Computed values

A Ga atom (bonded to 4 O at 1.81 to 1.97 Å) (the higher in coupling of 2 such) in amorphous InGaZnO4 (cooled at 3 K/ps) (defect-free, quenched sample 2) was studied in HSE06 on r²SCAN geometries (remark: such values missed their lab check; a learned potential made the glass), where its quadrupole interaction constant C_Q of the ⁷¹Ga nucleus equals 27.0 MHz.